DFT results

| crystal | symmetry | functional | remark | result | experiment |
|---|---|---|---|---|---|
| MgF₂(100) (P4₂/mnm)/Al₂O₃(011̄2) (R3̄c) heterostructure | - | r²SCAN+rVV10 with HSE06 band edges | - | valence band offset ΔEv (positive if lower in Al₂O₃) -2.38 eV; conduction band offset ΔEc (positive if lower in Al₂O₃) -0.940 eV | - |
| SrHfO₃(001) (Pnma) deposited on MgB₇(010) (Imma) | - | r²SCAN+rVV10 | - | work of separation 2.28 J/m^2; minimum distance across the interface d_min 1.48 angstrom; interfacial dipole -1.31 eV | - |
| orthorhombic Cu1 Te3 Ti1 Tl1 | Cmcm | DFT-r2SCAN | the magnetic order is undecided | maximum local magnetic moment 0.21 μB; saturation magnetic polarisation Js 0.00 T; magnitude of the spin polarization at the Fermi level 0.00 %; E(lowest non-FM order) − E(FM) -3 meV per magnetic atom | - |
| La(0001) (P6₃/mmc) deposited on GaN(0001)B (P6₃mc), fit 2 | - | r²SCAN+rVV10 | - | minimum distance across the interface d_min 2.62 angstrom; interfacial dipole 0.342 eV | - |
| CaF₂(111) (Fm3̄m)/AlAsO₄(0001) (P3₁21) heterostructure | - | r²SCAN+rVV10 with HSE06 band edges | - | valence band offset ΔEv (positive if lower in AlAsO₄) -0.860 eV; conduction band offset ΔEc (positive if lower in AlAsO₄) 2.40 eV | - |
| Sc₃InN(100) (Pm3̄m) deposited on KCl(100) (Fm3̄m), fit 2 | - | r²SCAN+rVV10 | - | minimum distance across the interface d_min 2.96 angstrom; interfacial dipole 1.83 eV | - |
| corundum-type In₂O₃ | R3̄c | DFT-r2SCAN | - | modulus of rigidity 68 GPa; Young's modulus (Y) 182 GPa | In2O3 (phase not stated): Young's modulus = 160.03 GPa (film, 298 K, crystallised by plasma bombardment at -800 V bias, on glass, 30 nm indentation depth, nanoindentation) |
| B₆As(0001) (R3̄m) deposited on 4H SiC(0001)A | - | r²SCAN+rVV10 | - | work of separation 4.12 J/m^2; minimum distance across the interface d_min 2.00 angstrom | - |
| SnO₂(110) (P4₂/mnm) deposited on AlInP₂(100) (P4̄m2) [zincblende (110)], fit 3 | - | r²SCAN+rVV10 | - | work of separation 1.83 J/m^2; minimum distance across the interface d_min 1.67 angstrom; interfacial dipole 0.810 eV | - |
| Al(111) (Fm3̄m)/BN(0001) (P6₃/mmc) interface | - | r²SCAN+rVV10 with HSE06 band edges | this method failed a lab check: a barrier's change between two metals on one substrate | electron Schottky barrier 2.62 eV; hole Schottky barrier 2.89 eV | - |
| monoclinic Cd1 Ge1 In3 N5 | P2₁ | DFT-HSE06 | - | theoretical band gap Eg 1.11 eV | - |
| Li₂O(111) (Fm3̄m)/BaMg₂Bi₂(0001) (P3̄m1) heterostructure | - | r²SCAN+rVV10 with HSE06 band edges | - | valence band offset ΔEv (positive if lower in BaMg₂Bi₂) -3.09 eV; conduction band offset ΔEc (positive if lower in BaMg₂Bi₂) 3.01 eV | - |
| Al(111) (Fm3̄m) deposited on MgBr₂(0001) (P3̄m1) | - | r²SCAN+rVV10 | this method failed a lab check: work of separation | work of separation 0.230 J/m^2 | - |
| PdSi/ZnTe(110) stack | - | r²SCAN with HSE06 band edges | this method failed a lab check: a barrier's change between two contacts on one III–V crystal; this method failed a lab check: a barrier's change between two nitrides or other such compounds on Si or Ge | electron Schottky barrier 1.17 eV; hole Schottky barrier 0.789 eV | - |
| K₂Te(110) (Fm3̄m) deposited on Ca₃BiN(110) (Pm3̄m) | - | r²SCAN+rVV10 | - | work of separation 0.513 J/m^2; minimum distance across the interface d_min 2.82 angstrom; interfacial dipole 0.127 eV | - |
| KYS₂(101̄4) (R3̄m) deposited on KHoS₂(101̄4) (R3̄m) | - | r²SCAN+rVV10 | - | work of separation 1.11 J/m^2; minimum distance across the interface d_min 2.75 angstrom; interfacial dipole -0.0715 eV | - |